Computed values

WS₂ (P6₃/mmc), brittle cleavage parallel to the (0001) crystallographic plane, 2H phase
functional: r2SCAN+rVV10
remark: this method missed its lab check; leaves out plastic flow and lattice trapping
critical mode-I stress intensity factor from the Griffith criterion: 0.143 MPa m^0.5

PdSi (Pnma), brittle cleavage parallel to the (100) crystallographic plane, MnP structure, setting with c > a > b
functional: r2SCAN
remark: this method missed its lab check; leaves out plastic flow and lattice trapping
Griffith fracture toughness K_Ic (min. over crack front orientations): 0.77 MPa m^0.5
Griffith K_Ic for the toughest crack-front direction: 0.85 MPa m^0.5

BaF2 (Fm-3m), cleavage on the (100) plane, fluorite-type structure
functional: r2SCAN
remark: this method missed its lab check; leaves out plastic flow and lattice trapping
critical mode-I stress intensity factor from the Griffith criterion: 0.32 MPa m^0.5

Zr (P63/mmc), cleavage on the (11-20) plane
functional: r2SCAN
remark: this method missed its lab check; r2SCAN probably overstates the clean faces' magnetism; leaves out plastic flow and lattice trapping
Griffith fracture toughness K_Ic (min. over crack front orientations): 0.64 MPa m^0.5
Griffith K_Ic for the toughest crack-front direction: 0.67 MPa m^0.5

ZrN (Fm3̄m), brittle cleavage parallel to the (210) crystallographic plane
functional: r2SCAN
remark: this method missed its lab check; r2SCAN probably overstates the clean faces' magnetism; leaves out plastic flow and lattice trapping
Griffith fracture toughness K_Ic (min. over crack front orientations): 1.31 MPa m^0.5
Griffith K_Ic for the toughest crack-front direction: 1.35 MPa m^0.5

AlSb (F4̄3m), brittle cleavage parallel to the (111) crystallographic plane
functional: r2SCAN
remark: this method missed its lab check; the clean faces are a reconstruction, which may need heat to form; may depend on the slab's thickness; leaves out plastic flow and lattice trapping
Griffith fracture toughness K_Ic (min. over crack front orientations): 0.373 MPa m^0.5
Griffith K_Ic for the toughest crack-front direction: 0.376 MPa m^0.5